First-principles data

Task: estimate the HSE06 result for ZnGa2SiN4 [Pmn21].
Answer: net magnetic moment 0.00 μB/atom

Q: What does HSEsol give for cadmium thiogallate (CdGa₂S₄) [#5]?
A: The net magnetic moment is 0.00 μB/atom.

Q: What does r2SCANh give for PbZrO₄ [#13]?
A: The net magnetic moment is 0.00 μB/atom.

Task: estimate the r2SCAN result for Ti₄Mo₂CoAl [#166] (remark: the magnetic order is undecided).
Answer: net magnetic moment 0.02 μB/atom

Q: What does r2SCAN give for FeSi64 [P-43m]?
A: The net magnetic moment is 0.00 μB/atom.

Q: What does r2SCAN+rVV10 give for AcSi₂ [#141]?
A: The net magnetic moment is 0.00 μB/atom.

Task: estimate the r2SCANh result for BaPb2Hf2S7 [Cmc21].
Answer: net magnetic moment 0.00 μB/atom

Task: estimate the r2SCAN result for Zr₂Fe₃Ni [#166].
Answer: net magnetic moment 0.00 μB/atom

Task: estimate the r2SCAN result for 1T-Sc₂CCl₂.
Answer: net magnetic moment 0.00 μB/atom

Task: estimate the revTPSS result for Mo16Ga7B16 [Pmm2].
Answer: net magnetic moment 0.00 μB/atom

Task: estimate the r2SCAN result for ThTiN₂ [#59].
Answer: net magnetic moment 0.00 μB/atom

Task: estimate the r2SCAN+rVV10 result for KPb₅LuO₁₂ [#12].
Answer: net magnetic moment 0.00 μB/atom